CsScP2S7 (C2) was studied in HSEsol, where its net magnetic moment equals 0.00 μB/atom.

Within r2SCAN meta-GGA, Sr₁₆BeZn₇P₁₆ (P1) is found to have a net magnetic moment of 0.00 μB/atom.